Task: estimate the DFT (LDA) result for ordered Mg0.5Hg0.5Te (R-3m).
Answer: average DOS within approximately ±0.4 eV of the Fermi level 0.473 states/eV per atom

Q: What does DFT-PBEsol give for the Ag-In-Bi compound Ag5In3Bi4 (Pmm2)?
A: The average DOS within approximately ±0.4 eV of the Fermi level is 0.390 states/eV per atom.